ScVCo (space group Imma) / r2SCAN / computed band gap 0.00 eV
Tl3Cu2CdF9 (space group C2) / r2SCAN+U / computed band gap 2.53 eV
Cs4PuS4 (space group I-42m) / HSE06 / computed band gap 2.36 eV
Li2NpPuN4 (space group I-4m2) / HSE06 / computed band gap 1.17 eV
La2OS2 (space group Ibam) / r2SCAN / computed band gap 1.45 eV
AgCuCr2O4 (space group P-6m2) / HSE06 / computed band gap 2.71 eV
SrPd2In2 (space group I4/mmm) / r2SCAN / computed band gap 0.00 eV
LaRh3Pt2 (space group P6/mmm) / HSE06 / computed band gap 0.00 eV
(NH4)2Ni(SO4)2·6H2O (space group P2_1/c) / HSE06 / computed band gap 6.51 eV
Mg3TiRh4 (space group R-3m) / r2SCAN / computed band gap 0.00 eV
Tl2InPaTe4 (space group P2/m) / HSE06 / computed band gap 0.00 eV
NiMn2Se5 (space group Cmcm) / HSE06 / computed band gap 0.00 eV